Computed values

With PET-OMat-S (machine-learned potential), we obtain for Y2SiSe (P4/mmm) an elastic constant C44 of 31.34 GPa, a Poisson's ratio (Hill average) of 0.268, a longitudinal speed of sound in a polycrystal of 5.033 km/s, a transverse speed of sound in a polycrystal of 2.835 km/s and an elastic Debye temperature of 323.6 K.

With MACE-MPA-0 (machine-learned potential), we obtain for BeInAlSe4 (I-4) an elastic constant C44 of 32.63 GPa, a Poisson's ratio (Hill average) of 0.270, a longitudinal speed of sound in a polycrystal of 4.041 km/s, a transverse speed of sound in a polycrystal of 2.270 km/s and an elastic Debye temperature of 257.2 K.